AM05 gives manganese incorporated on the zinc sublattice in ordered Mg0.5Zn0.5O in Pmn21, #31 (1 in 8) a net magnetic moment of the simulation cell (spin only) of 5 μ_B and a largest local magnetic moment (spin contribution) of 4.376 μ_B.

GGA-PBEsol gives vanadium incorporated on the tungsten sublattice in Li2ZrWO6 (lithium zirconium tungsten oxide) in R3, #146 (1 in 4) a net magnetic moment of the simulation cell (spin only) of 1 μ_B and a largest local magnetic moment (spin contribution) of 0.188 μ_B.